ordered In<sub>0.25</sub>Ga<sub>0.25</sub>Al<sub>0.5</sub>Sb in Pm, monoclinic, -1.5% strain along the [001] axis, no transverse cell relaxation; PBEsol; average nearest-neighbour interatomic distance: 2.662 Å; shortest Al–X distance (X in the first shell): 2.648 Å; longest Al–neighbour distance in the first coordination sphere: 2.690 Å
barium titanate in Pm-3m, cubic, same cell size and shape as BaSnO<sub>3</sub>; PBE; Voigt–Reuss–Hill shear modulus: 72.69 GPa; Young's modulus (Voigt–Reuss–Hill average): 172.9 GPa; C<sub>11</sub>: 156.5 GPa; C<sub>12</sub>: 60.86 GPa; C<sub>44</sub>: 96.25 GPa [experiment: unstrained BaTiO3 (cubic, Pm-3m): Young's modulus = 120 GPa (ceramic, above Tc), C11 = 214 GPa, C12 = 140 GPa, C44 = 108 GPa (single crystal, paraelectric phase); unstrained BaTiO3 (tetragonal, P4mm): shear modulus = 67 GPa (polycrystal, 293 K, isotropic average from single-crystal data)]
TiHf2SiO8 in Pm; r2SCAN; average volume per atom: 10.7 Å^3/atom
cubic perovskite magnesium titanate; LDA (VWN) (remark: doubtful); directionally averaged hole effective mass (harmonic mean): 1.519 m_e